Simulation summary

crystal	symmetry	system	theory	calculated band gap [eV]
TiTaNiCu2	P4/nmm	-2.4% biaxial strain in the (110) plane	PBEsol	0.0